Relaxed structures from a DFT study of these cases:
- a Si vacancy with 2 N in place of 2 C beside it near the interface of nitrided SiO2 on the polar faces of 4H-SiC
- a Si vacancy near the interface of nitrided SiO2 on the polar faces of 4H-SiC

They can include metastable forms and reference structures, such as a clean host or a free molecule. Learned potentials proposed many of the starting structures, and made any amorphous part.

A periodic cell (C81H3N15O62Si121, net moment 2 μB), relaxed in r2SCAN:
282
Lattice="11.0972 0 0 -0.4268 11.089 0 -0.4669 -0.38 26.8402" pbc="T T T"
C 7.984 0.705 0.548
C 2.021 2.062 0.724
C 3.279 7.292 0.701
C 0.202 7.951 0.695
C 10.124 2.943 0.805
C 6.335 6.519 0.762
N 4.998 1.381 0.932
C 1.209 5.06 0.875
N 8.369 8.789 0.896
N 5.398 9.57 0.876
N 10.538 10.974 0.909
N 7.088 3.612 0.978
N 4.186 4.287 0.983
N 9.244 5.827 1.014
N 2.442 10.253 0.952
Si 9.724 1.139 1.318
Si 5.02 7.856 1.288
Si 1.986 8.554 1.342
Si 10.04 9.292 1.307
Si 7.098 10.012 1.261
Si 1.57 0.328 1.372
Si 6.675 1.906 1.356
Si 3.75 2.591 1.374
Si 0.757 3.334 1.438
Si 8.77 4.139 1.438
Si 5.835 4.78 1.443
Si 2.937 5.518 1.436
Si 8.043 7.079 1.412
Si 4.131 10.762 1.371
Si -0.165 6.252 1.474
C 9.678 1.138 3.225
C 6.703 1.86 3.248
C 4.985 7.775 3.205
C 1.984 8.501 3.241
C 10.12 9.243 3.223
C 7.122 10.033 3.192
C 1.57 0.382 3.262
C 3.703 2.593 3.271
C 0.737 3.335 3.306
C 8.824 4.091 3.306
C 5.848 4.832 3.309
C 2.874 5.567 3.304
C -0.126 6.29 3.325
C 7.974 7.059 3.286
C 4.132 10.738 3.26
Si 6.267 0.144 3.884
Si 3.275 0.871 3.908
Si 0.295 1.605 3.904
Si 8.4 2.356 3.897
Si 5.417 3.093 3.904
Si 2.445 3.833 3.925
Si 10.539 4.565 3.931
Si 7.549 5.33 3.928
Si 4.573 6.065 3.914
Si 1.584 6.79 3.919
Si 9.684 7.54 3.913
Si 6.692 8.3 3.863
Si 3.703 9.01 3.871
Si 0.716 9.746 3.889
Si 8.829 10.493 3.855
C 6.264 0.141 5.786
C 3.275 0.874 5.809
C 0.296 1.608 5.803
C 8.402 2.355 5.791
C 5.42 3.097 5.791
C 2.437 3.838 5.808
C 10.539 4.573 5.81
C 7.549 5.325 5.809
C 4.567 6.065 5.804
C 1.581 6.795 5.811
C 9.683 7.537 5.8
C 6.687 8.284 5.769
C 3.705 9.008 5.778
C 0.721 9.747 5.792
C 8.827 10.488 5.762
Si 1.573 0.374 6.449
Si 9.68 1.119 6.409
Si 6.693 1.864 6.416
Si 3.716 2.603 6.42
Si 0.725 3.342 6.419
Si 8.826 4.086 6.416
Si 5.842 4.826 6.424
Si 2.862 5.563 6.434
Si -0.132 6.305 6.425
Si 7.97 7.052 6.417
Si 4.987 7.787 6.419
Si 2.003 8.521 6.428
Si 10.107 9.262 6.41
Si 7.118 10 6.404
Si 4.131 10.732 6.423
C 9.677 1.122 8.293
C 6.686 1.869 8.302
C 3.718 2.604 8.296
C 0.72 3.347 8.294
C 8.823 4.091 8.294
C 5.838 4.823 8.311
C 2.859 5.559 8.323
C -0.133 6.309 8.311
C 7.971 7.048 8.308
C 4.985 7.781 8.309
C 2.004 8.523 8.321
C 10.107 9.262 8.294
C 7.117 9.994 8.293
C 4.128 10.73 8.321
C 1.571 0.365 8.379
Si 7.959 0.631 8.922
Si 4.978 1.37 8.94
Si 2.011 2.116 8.926
Si 10.104 2.855 8.898
Si 7.121 3.594 8.932
Si 1.146 5.075 8.94
Si 9.257 5.814 8.931
Si 6.263 6.549 8.941
Si 0.291 8.041 8.931
Si 8.402 8.774 8.937
Si 10.935 -0.115 8.959
Si 4.138 4.322 8.957
Si 3.282 7.285 8.955
Si 5.413 9.498 8.951
Si 2.442 10.224 9.008
C 2.078 2.332 10.746
N 10.28 10.911 10.695
C 7.938 0.635 10.797
C 4.958 1.347 10.84
C 10.094 2.842 10.771
C 7.126 3.594 10.829
C 1.136 5.097 10.839
C 9.267 5.817 10.832
C 6.27 6.546 10.836
C 0.296 8.097 10.828
C 8.403 8.768 10.832
N 2.595 10.075 10.77
C 4.159 4.332 10.866
C 3.276 7.274 10.851
C 5.415 9.486 10.852
Si 9.682 1.097 11.361
Si 6.681 1.862 11.437
Si 0.694 3.329 11.39
Si 8.848 4.073 11.425
Si 7.976 7.055 11.434
Si 10.103 9.327 11.436
Si 7.111 9.998 11.446
Si 3.723 2.597 11.499
Si 5.868 4.83 11.476
Si 2.86 5.561 11.465
Si -0.128 6.349 11.457
Si 4.983 7.757 11.486
Si 2.012 8.546 11.461
Si 4.103 10.704 11.457
C 9.653 1.089 13.226
Si 0.39 1.413 13.186
C 6.705 1.888 13.307
C 0.733 3.24 13.261
C 7.995 7.067 13.3
C 7.101 9.998 13.336
C 3.732 2.612 13.417
C 8.887 4.065 13.356
C 5.911 4.841 13.39
C 2.864 5.562 13.369
C -0.13 6.335 13.379
C 4.973 7.735 13.412
C 1.98 8.502 13.351
C 10.129 9.341 13.352
C 4.124 10.722 13.357
C 1.625 0.373 13.847
Si 6.263 0.16 13.944
Si 8.447 2.331 13.899
Si 2.42 3.847 13.868
Si 10.608 4.583 13.862
Si 7.644 5.351 13.929
Si 9.666 7.632 13.937
Si 3.685 8.994 13.935
Si 8.793 10.527 13.921
Si 5.475 3.133 14.009
Si 4.578 5.991 14.044
Si 6.693 8.271 13.97
Si 3.317 0.881 14.091
Si 1.579 6.754 14.061
Si 0.74 9.75 14.112
C 0.842 3.766 14.846
O 8.484 2.174 15.539
H 0.616 2.955 15.534
O 7.939 5.458 15.542
H 6.708 8.259 15.452
O 3.492 8.917 15.559
O 8.605 10.716 15.564
N 6.368 0.417 15.689
O 3.743 0.996 15.693
O 4.547 5.67 15.68
N 9.508 7.776 15.656
N 5.464 3.124 15.767
N 1.639 6.758 15.843
N 0.748 9.352 15.85
Si 7.995 0.744 16.179
Si 5.157 1.485 16.324
Si 2.147 8.392 16.303
Si 8.986 6.325 16.426
Si 5.037 4.506 16.732
O 10.346 5.421 16.68
Si -0.611 8.747 16.716
Si 0.613 6.217 17.164
O 6.127 5.203 17.716
O 0.016 7.63 17.731
O 7.981 0.873 17.76
O 3.936 3.923 17.816
O 8.238 6.784 17.754
O 2.622 8.326 17.826
O 9.775 9.663 17.847
O 5.02 1.554 17.945
Si 6.886 6.373 18.527
O 1.157 5.618 18.598
Si 4.033 2.587 18.749
O 5.969 7.7 18.681
O 0.285 0.649 18.826
O 2.563 1.94 18.913
Si 10.02 10.464 19.224
Si 7.642 0.395 19.26
Si 2.481 8.819 19.343
O 2.06 10.377 19.301
O 6.039 10.359 19.301
Si 1.747 0.712 19.531
Si 5.547 8.86 19.732
O 9.011 -0.246 19.795
O 7.439 5.831 19.937
Si 0.687 6.353 20.015
O 3.957 8.791 19.994
O 7.419 1.74 20.124
O 10.145 6.21 20.113
O 1.444 7.81 20.088
O 4.604 2.828 20.232
O -0.367 9.806 20.566
Si 8.807 5.523 20.75
O 8.924 3.894 20.851
O 1.476 0.838 21.14
O 6.246 8.47 21.129
Si 7.917 2.713 21.333
O 1.189 5.638 21.389
Si 5.124 2.623 21.746
Si 0.231 10.681 21.82
O 6.546 3.39 21.895
O 5.437 1.078 22.149
O 8.574 6.127 22.222
O 7.621 10.426 22.168
O 8.644 1.846 22.496
Si 6.62 9.213 22.498
O 10.548 0.09 22.751
O 3.991 3.121 22.77
O 1.264 9.909 22.803
Si 8.989 0.343 22.999
Si 1.292 5.778 22.993
O 5.32 9.814 23.239
O 2.345 6.92 23.443
O 7.336 8.158 23.445
Si 5.285 0.239 23.527
Si 7.728 6.605 23.492
O 1.832 4.371 23.552
O 6.394 5.703 23.67
O -0.098 6.127 23.734
O 3.725 0.224 23.872
Si 3.184 3.664 24.049
Si 2.039 10.361 24.161
O 8.645 0.026 24.569
O 4.585 7.32 24.696
O 6.15 0.865 24.769
O 4.196 4.685 24.793
Si 5.295 5.866 24.834
O 8.634 6.534 24.809
Si 2.986 7.522 24.791
O 2.569 9.058 24.933
O 1.508 0.135 25.128
O 2.647 2.537 25.079
Si 10.126 6.054 25.096
O -0.056 2.161 25.215
O 8.267 2.375 25.352
Si 7.608 0.868 25.51
O 9.983 4.472 25.467
Si 1.421 1.655 25.688
Si 9.733 2.915 25.827
O 2.52 6.704 26.123
O -0.294 7.149 26.123
O 6.13 5.871 26.212
H 0.786 4.682 26.625

A periodic cell (C81H3N15O62Si121, charge -1, net moment 1 μB), relaxed in r2SCAN:
282
Lattice="11.0972 0 0 -0.4268 11.089 0 -0.4669 -0.38 26.8402" pbc="T T T"
C 7.982 0.705 0.548
C 2.02 2.061 0.725
C 3.278 7.291 0.704
C 0.201 7.95 0.696
C 10.123 2.943 0.807
C 6.332 6.519 0.764
N 4.997 1.381 0.931
C 1.207 5.059 0.875
N 8.367 8.789 0.895
N 5.397 9.569 0.875
N 10.537 10.973 0.907
N 7.087 3.612 0.977
N 4.184 4.286 0.982
N 9.243 5.827 1.011
N 2.441 10.252 0.95
Si 9.724 1.138 1.323
Si 5.018 7.856 1.295
Si 1.985 8.554 1.347
Si 10.039 9.291 1.311
Si 7.096 10.01 1.267
Si 1.569 0.327 1.378
Si 6.673 1.906 1.361
Si 3.749 2.591 1.38
Si 0.756 3.334 1.443
Si 8.768 4.139 1.443
Si 5.833 4.78 1.448
Si 2.935 5.517 1.441
Si 8.041 7.078 1.416
Si 4.13 10.762 1.377
Si -0.166 6.252 1.478
C 9.677 1.138 3.225
C 6.701 1.86 3.249
C 4.983 7.775 3.206
C 1.982 8.501 3.241
C 10.118 9.242 3.222
C 7.12 10.033 3.192
C 1.569 0.382 3.262
C 3.701 2.592 3.272
C 0.736 3.335 3.307
C 8.822 4.091 3.306
C 5.845 4.832 3.31
C 2.872 5.566 3.305
C -0.127 6.29 3.325
C 7.972 7.059 3.285
C 4.13 10.738 3.26
Si 6.265 0.144 3.89
Si 3.273 0.872 3.916
Si 0.294 1.605 3.911
Si 8.398 2.357 3.902
Si 5.415 3.092 3.912
Si 2.444 3.832 3.933
Si 10.538 4.564 3.938
Si 7.547 5.33 3.934
Si 4.571 6.065 3.921
Si 1.582 6.789 3.925
Si 9.682 7.539 3.918
Si 6.69 8.3 3.868
Si 3.701 9.01 3.877
Si 0.714 9.746 3.894
Si 8.828 10.493 3.859
C 6.263 0.141 5.786
C 3.273 0.874 5.809
C 0.295 1.607 5.803
C 8.401 2.356 5.791
C 5.416 3.096 5.793
C 2.435 3.837 5.811
C 10.539 4.573 5.811
C 7.547 5.325 5.81
C 4.565 6.065 5.806
C 1.579 6.795 5.812
C 9.681 7.537 5.799
C 6.685 8.284 5.769
C 3.703 9.008 5.778
C 0.719 9.745 5.788
C 8.826 10.488 5.761
Si 9.681 1.121 6.415
Si 6.69 1.866 6.422
Si 3.711 2.6 6.439
Si 0.725 3.339 6.435
Si 8.825 4.086 6.422
Si 5.838 4.825 6.432
Si 2.86 5.561 6.443
Si -0.133 6.304 6.431
Si 7.969 7.052 6.422
Si 4.985 7.787 6.425
Si 2.001 8.521 6.434
Si 10.107 9.262 6.414
Si 7.117 10.001 6.41
Si 4.128 10.733 6.43
Si 1.572 0.373 6.462
C 9.677 1.123 8.291
C 6.685 1.87 8.301
C 3.71 2.599 8.303
C 0.718 3.344 8.298
C 8.821 4.093 8.294
C 5.834 4.824 8.313
C 2.858 5.558 8.325
C -0.134 6.311 8.31
C 7.969 7.05 8.307
C 4.984 7.783 8.31
C 2.003 8.523 8.321
C 10.105 9.263 8.291
C 7.115 9.996 8.293
C 4.126 10.731 8.321
C 1.57 0.366 8.369
Si 7.96 0.635 8.925
Si 4.972 1.373 8.947
Si 10.108 2.857 8.902
Si 7.118 3.596 8.935
Si 1.146 5.072 8.949
Si 9.256 5.816 8.934
Si 6.261 6.549 8.945
Si 0.289 8.044 8.934
Si 8.402 8.777 8.94
Si -0.155 -0.111 8.96
Si 2.004 2.114 9.003
Si 4.131 4.314 8.973
Si 3.279 7.284 8.96
Si 5.409 9.502 8.956
Si 2.434 10.231 9.011
N 10.267 10.907 10.688
C 7.939 0.643 10.796
C 4.952 1.357 10.839
C 2.043 2.261 10.782
C 10.105 2.853 10.768
C 7.128 3.6 10.827
C 1.129 5.126 10.839
C 9.267 5.823 10.83
C 6.273 6.554 10.837
C 0.293 8.108 10.828
C 8.402 8.771 10.833
N 2.598 10.067 10.767
C 4.169 4.338 10.874
C 3.277 7.278 10.854
C 5.414 9.493 10.853
Si 0.747 3.33 11.338
Si 9.69 1.108 11.356
Si 6.672 1.868 11.431
Si 8.854 4.072 11.418
Si 7.977 7.059 11.433
Si 10.102 9.334 11.436
Si 7.112 10.006 11.444
Si 3.657 2.592 11.467
Si 5.864 4.834 11.473
Si 2.861 5.56 11.461
Si -0.125 6.359 11.453
Si 4.984 7.763 11.485
Si 2.012 8.549 11.463
Si 4.096 10.717 11.455
Si 0.431 1.405 13.122
C 9.67 1.094 13.22
C 0.738 3.246 13.232
C 6.707 1.89 13.303
C 8.888 4.066 13.347
C 7.997 7.068 13.302
C 7.106 10.003 13.335
C 3.729 2.611 13.411
C 5.913 4.843 13.389
C 2.866 5.562 13.37
C -0.13 6.336 13.377
C 4.975 7.739 13.412
C 1.979 8.504 13.357
C 10.13 9.341 13.356
C 4.123 10.725 13.358
Si 10.616 4.572 13.834
Si 6.263 0.163 13.935
C 1.617 0.376 13.882
Si 8.458 2.33 13.886
Si 2.417 3.84 13.857
Si 7.646 5.347 13.922
Si 9.67 7.63 13.934
Si 3.685 8.997 13.932
Si 8.803 10.538 13.914
Si 5.465 3.131 13.993
Si 4.579 5.992 14.038
Si 6.696 8.276 13.965
Si 3.306 0.885 14.088
Si 1.58 6.751 14.053
Si 0.74 9.763 14.12
C 0.833 3.741 14.825
H 6.712 8.264 15.449
O 8.487 2.179 15.533
H 0.606 2.922 15.503
O 7.939 5.45 15.541
O 3.495 8.91 15.561
O 8.613 10.717 15.563
N 6.375 0.417 15.686
O 3.749 0.994 15.694
O 4.555 5.678 15.681
N 9.514 7.763 15.659
N 5.467 3.125 15.761
N 1.64 6.748 15.845
N 0.749 9.34 15.862
Si 8.002 0.748 16.165
Si 5.162 1.487 16.312
Si 2.147 8.383 16.297
Si 8.992 6.311 16.419
Si 5.037 4.503 16.719
O 10.348 5.407 16.693
Si -0.607 8.731 16.718
Si 0.616 6.207 17.16
O 6.123 5.194 17.721
O 0.017 7.617 17.742
O 7.99 0.874 17.752
O 3.936 3.923 17.812
O 8.245 6.766 17.753
O 2.625 8.318 17.825
O 5.03 1.555 17.94
O 9.768 9.643 17.854
Si 6.889 6.364 18.517
O 1.161 5.61 18.601
Si 4.037 2.584 18.735
O 5.979 7.697 18.675
O 0.293 0.635 18.816
O 2.568 1.934 18.909
Si 7.648 0.397 19.246
Si 10.02 10.457 19.218
Si 2.487 8.811 19.338
O 2.069 10.371 19.312
O 6.048 10.357 19.297
Si 1.752 0.705 19.522
Si 5.554 8.857 19.722
O 9.017 -0.235 19.795
O 7.436 5.83 19.938
Si 0.688 6.353 20.007
O 3.965 8.785 19.988
O 7.416 1.739 20.118
O 10.145 6.21 20.117
O 1.451 7.806 20.093
O 4.6 2.825 20.227
O -0.369 9.803 20.566
Si 8.805 5.522 20.746
O 8.922 3.893 20.849
O 1.473 0.84 21.132
O 6.251 8.468 21.123
Si 7.914 2.71 21.326
O 1.185 5.637 21.387
Si 5.12 2.621 21.738
Si 0.23 10.684 21.814
O 6.543 3.387 21.89
O 5.435 1.077 22.145
O 8.571 6.123 22.221
O 7.627 10.421 22.167
O 8.64 1.844 22.491
Si 6.622 9.21 22.492
O 10.549 0.095 22.749
O 3.99 3.119 22.766
O 1.264 9.914 22.799
Si 8.989 0.343 22.997
Si 1.287 5.777 22.99
O 5.321 9.813 23.233
O 2.338 6.92 23.442
O 7.332 8.154 23.442
Si 5.287 0.239 23.524
O 1.83 4.371 23.547
Si 7.727 6.602 23.49
O 6.393 5.7 23.67
O -0.102 6.123 23.734
O 3.728 0.223 23.871
Si 3.182 3.663 24.045
Si 2.038 10.363 24.159
O 8.645 0.026 24.567
O 4.581 7.319 24.682
O 6.153 0.864 24.764
O 4.194 4.684 24.787
Si 5.292 5.866 24.833
O 8.633 6.533 24.807
Si 2.983 7.522 24.79
O 2.568 9.058 24.928
O 1.509 0.137 25.125
O 2.645 2.535 25.073
Si 10.124 6.052 25.099
O -0.056 2.161 25.215
O 8.269 2.372 25.35
Si 7.609 0.866 25.514
O 9.979 4.47 25.464
Si 1.42 1.655 25.692
Si 9.732 2.913 25.832
O 2.524 6.704 26.122
O -0.295 7.149 26.121
O 6.123 5.876 26.211
H 0.786 4.682 26.625

A periodic cell (C81H3N15O62Si121), relaxed in r2SCAN:
282
Lattice="11.0972 0 0 -0.4268 11.089 0 -0.4669 -0.38 26.8402" pbc="T T T"
C 7.981 0.708 0.553
C 2.018 2.064 0.73
C 3.276 7.294 0.708
C 0.199 7.954 0.701
C 10.121 2.946 0.812
C 6.331 6.522 0.769
N 4.995 1.384 0.938
C 1.205 5.062 0.881
N 8.366 8.792 0.902
N 5.395 9.573 0.882
N 10.535 10.977 0.914
N 7.085 3.615 0.984
N 4.182 4.289 0.99
N 9.241 5.83 1.02
N 2.439 10.256 0.957
Si 9.721 1.142 1.325
Si 5.017 7.859 1.295
Si 1.983 8.557 1.348
Si 10.037 9.295 1.313
Si 7.094 10.014 1.268
Si 1.567 0.331 1.38
Si 6.672 1.909 1.363
Si 3.747 2.593 1.382
Si 0.754 3.336 1.446
Si 8.767 4.142 1.446
Si 2.934 5.52 1.443
Si 8.04 7.082 1.419
Si 4.128 10.765 1.379
Si 5.832 4.783 1.451
Si -0.168 6.255 1.481
C 9.675 1.142 3.231
C 4.981 7.778 3.211
C 1.98 8.504 3.247
C 10.116 9.246 3.228
C 7.118 10.037 3.198
C 1.566 0.386 3.269
C 6.699 1.863 3.256
C 3.699 2.596 3.278
C 0.734 3.338 3.313
C 8.821 4.094 3.313
C 5.844 4.835 3.317
C 2.87 5.569 3.311
C -0.129 6.293 3.332
C 7.97 7.062 3.292
C 4.128 10.742 3.266
Si 6.263 0.147 3.891
Si 3.271 0.875 3.917
Si 0.291 1.609 3.912
Si 8.396 2.36 3.904
Si 5.411 3.095 3.914
Si 2.441 3.835 3.934
Si 10.536 4.568 3.939
Si 7.546 5.333 3.936
Si 4.569 6.069 3.921
Si 1.581 6.793 3.925
Si 9.681 7.544 3.92
Si 6.688 8.303 3.869
Si 3.699 9.013 3.877
Si 0.712 9.749 3.895
Si 8.826 10.496 3.861
C 6.26 0.145 5.792
C 3.27 0.878 5.816
C 0.292 1.612 5.811
C 8.398 2.359 5.799
C 5.411 3.1 5.802
C 2.432 3.841 5.817
C 10.537 4.577 5.818
C 7.545 5.328 5.817
C 4.563 6.069 5.81
C 1.577 6.799 5.817
C 9.679 7.542 5.806
C 6.683 8.288 5.774
C 3.701 9.012 5.783
C 0.716 9.75 5.796
C 8.823 10.492 5.768
Si 9.677 1.124 6.415
Si 6.687 1.869 6.421
Si 3.705 2.604 6.442
Si 0.723 3.343 6.435
Si 8.824 4.089 6.423
Si 5.836 4.828 6.432
Si 2.858 5.566 6.441
Si -0.135 6.309 6.428
Si 7.966 7.056 6.421
Si 4.982 7.791 6.424
Si 1.999 8.526 6.433
Si 10.104 9.268 6.416
Si 7.114 10.004 6.408
Si 4.125 10.736 6.43
Si 1.569 0.378 6.462
C 9.674 1.126 8.301
C 6.68 1.874 8.307
C 3.703 2.604 8.316
C 0.719 3.349 8.307
C 8.82 4.095 8.304
C 5.832 4.828 8.318
C 2.857 5.563 8.328
C -0.136 6.318 8.313
C 7.966 7.054 8.312
C 4.982 7.786 8.314
C 2.001 8.528 8.327
C 10.103 9.271 8.302
C 7.111 9.999 8.299
C 4.123 10.735 8.327
C 1.568 0.37 8.378
Si 7.952 0.637 8.916
Si 4.967 1.377 8.948
Si 10.108 2.86 8.899
Si 7.115 3.601 8.934
Si 1.144 5.082 8.94
Si 9.255 5.822 8.931
Si 6.259 6.553 8.944
Si 0.288 8.049 8.933
Si 8.399 8.78 8.939
Si -0.153 -0.106 8.963
Si 1.999 2.113 9.009
Si 4.13 4.32 8.971
Si 3.278 7.289 8.959
Si 5.406 9.504 8.954
Si 2.432 10.234 9.013
N 10.285 10.933 10.713
C 7.922 0.643 10.8
C 4.945 1.36 10.846
C 2.018 2.244 10.807
C 10.114 2.845 10.78
C 7.127 3.603 10.831
C 1.13 5.142 10.839
C 9.267 5.826 10.832
C 6.271 6.556 10.841
C 0.294 8.116 10.831
C 8.405 8.777 10.836
N 2.593 10.075 10.777
C 4.163 4.337 10.877
C 3.277 7.282 10.857
C 5.411 9.494 10.856
Si 9.649 1.1 11.316
Si 0.755 3.366 11.313
Si 6.661 1.875 11.431
Si 8.854 4.079 11.415
Si 7.976 7.061 11.433
Si 10.105 9.34 11.436
Si 7.105 10 11.443
Si 3.649 2.593 11.468
Si 5.862 4.836 11.473
Si 2.865 5.568 11.46
Si -0.13 6.371 11.451
Si 4.983 7.764 11.487
Si 2.013 8.551 11.462
Si 4.095 10.717 11.454
C 9.708 1.09 13.192
C 0.738 3.23 13.222
C 6.717 1.887 13.304
C 8.894 4.069 13.346
C 7.996 7.069 13.303
C 7.107 10.006 13.335
Si 0.406 1.434 13.383
C 3.73 2.608 13.419
C 5.914 4.842 13.391
C 2.865 5.563 13.371
C -0.127 6.338 13.378
C 4.975 7.739 13.417
C 1.98 8.505 13.358
C 10.134 9.335 13.358
C 4.121 10.726 13.36
Si 10.613 4.586 13.835
Si 6.265 0.164 13.942
C 1.622 0.362 13.912
Si 8.46 2.341 13.877
Si 2.423 3.843 13.853
Si 7.644 5.351 13.926
Si 9.665 7.625 13.941
Si 3.685 8.995 13.94
Si 8.806 10.517 13.911
Si 5.474 3.134 14.005
Si 4.581 5.991 14.046
Si 6.696 8.274 13.973
Si 3.332 0.888 14.104
Si 1.582 6.752 14.064
Si 0.735 9.729 14.136
C 0.834 3.763 14.827
O 8.511 2.162 15.511
H 0.599 2.973 15.539
O 7.948 5.445 15.539
H 6.715 8.27 15.455
O 8.62 10.726 15.549
O 3.49 8.917 15.566
N 6.379 0.421 15.688
O 3.753 0.993 15.705
O 4.549 5.669 15.683
N 9.511 7.763 15.661
N 5.474 3.125 15.766
N 1.644 6.747 15.85
N 0.747 9.334 15.867
Si 8.006 0.746 16.172
Si 5.169 1.489 16.329
Si 2.151 8.38 16.312
Si 8.996 6.307 16.426
Si 5.041 4.505 16.733
O 10.359 5.405 16.674
Si -0.613 8.729 16.729
Si 0.619 6.205 17.172
O 6.13 5.201 17.719
O 0.013 7.613 17.743
O 7.996 0.881 17.752
O 3.939 3.919 17.814
O 8.254 6.759 17.758
O 2.624 8.316 17.834
O 5.037 1.558 17.949
O 9.765 9.648 17.852
Si 6.896 6.367 18.529
O 1.161 5.609 18.607
O 5.991 7.703 18.671
O 0.305 0.627 18.807
Si 4.04 2.586 18.751
O 2.574 1.93 18.909
Si 10.027 10.459 19.223
Si 7.652 0.403 19.255
O 2.079 10.37 19.318
O 6.054 10.36 19.292
Si 2.494 8.809 19.353
Si 1.758 0.702 19.529
Si 5.564 8.86 19.726
O 9.024 -0.227 19.793
O 7.44 5.83 19.944
Si 0.691 6.348 20.024
O 3.975 8.78 19.989
O 7.421 1.747 20.118
O 10.148 6.21 20.12
O 1.454 7.803 20.096
O 4.604 2.833 20.236
O -0.364 9.803 20.566
Si 8.809 5.523 20.758
O 8.928 3.895 20.855
O 1.471 0.84 21.133
O 6.263 8.471 21.122
Si 7.918 2.714 21.334
O 1.19 5.633 21.398
Si 5.124 2.627 21.75
Si 0.232 10.682 21.82
O 6.548 3.392 21.895
O 5.438 1.081 22.149
O 8.574 6.128 22.228
O 7.627 10.427 22.166
O 8.644 1.846 22.495
Si 6.625 9.213 22.495
O 10.55 0.092 22.751
O 3.992 3.125 22.774
O 1.267 9.913 22.802
Si 8.99 0.344 23.002
Si 1.291 5.777 23.003
O 5.32 9.814 23.229
O 2.342 6.92 23.448
O 7.336 8.16 23.447
Si 5.287 0.239 23.526
Si 7.728 6.607 23.498
O 1.832 4.371 23.56
O 6.393 5.705 23.676
O -0.1 6.126 23.74
O 3.727 0.224 23.872
Si 3.185 3.665 24.056
Si 2.039 10.363 24.164
O 8.645 0.027 24.571
O 4.583 7.322 24.697
O 6.152 0.861 24.769
O 4.197 4.686 24.798
Si 5.294 5.868 24.84
O 8.634 6.538 24.814
Si 2.985 7.524 24.797
O 2.568 9.061 24.935
O 1.508 0.138 25.129
O 2.649 2.536 25.084
Si 10.124 6.055 25.104
O -0.056 2.164 25.221
O 8.267 2.374 25.356
Si 7.608 0.867 25.515
O 9.979 4.474 25.472
Si 1.42 1.656 25.695
Si 9.731 2.916 25.834
O 2.52 6.707 26.129
O -0.295 7.151 26.129
O 6.127 5.876 26.218
H 0.783 4.686 26.631
